{"formula": "Ag2BeGeTe4", "sg": "I-4, #82", "xc": "r2SCAN+rVV10", "modulus of rigidity [GPa]": 19, "E [GPa]": 51}
{"formula": "calcium yttrium carbide Ca3Y2C10", "sg": "Immm, #71", "xc": "r2SCAN", "modulus of rigidity [GPa]": 38, "E [GPa]": 99}
{"formula": "ScTiBe10", "sg": "P6/mmm", "xc": "r2SCAN", "modulus of rigidity [GPa]": 122, "E [GPa]": 274}
{"formula": "Ag2GeO3", "sg": "P42/n, #86", "xc": "r2SCAN+rVV10", "modulus of rigidity [GPa]": 17, "E [GPa]": 49}
{"formula": "Sr7Ge5N4", "sg": "P21/m, #11", "xc": "r2SCAN+rVV10", "modulus of rigidity [GPa]": 35, "E [GPa]": 86}
{"formula": "Te8S", "sg": "C2, #5", "xc": "r2SCAN", "modulus of rigidity [GPa]": 10, "E [GPa]": 25}
{"formula": "hexagonal WC", "xc": "r2SCAN", "modulus of rigidity [GPa]": 296, "E [GPa]": 715, "measured": "shear modulus 270 GPa (298 K), Young's modulus 720 GPa (298 K)"}
{"formula": "Ac2HPO2", "sg": "Cm, #8", "xc": "r2SCAN+D4", "modulus of rigidity [GPa]": 43, "E [GPa]": 110}
{"formula": "SnGe2N4", "sg": "R-3m, #166", "xc": "r2SCAN", "modulus of rigidity [GPa]": 80, "E [GPa]": 189}
{"formula": "LaB3O6", "sg": "P63, #173", "xc": "r2SCAN", "modulus of rigidity [GPa]": 74, "E [GPa]": 191}
{"formula": "Cu-Zn-Al compound Cu6Zn6Al", "sg": "Fmm2, #42", "xc": "r2SCAN", "modulus of rigidity [GPa]": 68, "E [GPa]": 173}
{"formula": "LiAg2SbS4", "sg": "I-42m, #121", "xc": "r2SCAN", "modulus of rigidity [GPa]": 12, "E [GPa]": 33}
{"formula": "GeW2O6", "sg": "C2/c, #15", "xc": "r2SCAN+U", "modulus of rigidity [GPa]": 76, "E [GPa]": 189}
{"formula": "gallium hafnium sulfide Ga2HfS4", "sg": "P3m1, #156", "xc": "r2SCAN+rVV10", "modulus of rigidity [GPa]": 22, "E [GPa]": 55}
{"formula": "lithium indium selenide LiInSe2", "sg": "I41/amd, #141", "xc": "r2SCAN+rVV10", "modulus of rigidity [GPa]": 32.3, "E [GPa]": 78.7}
{"formula": "Hf2AlN MAX phase", "xc": "r2SCAN", "modulus of rigidity [GPa]": 121, "E [GPa]": 291}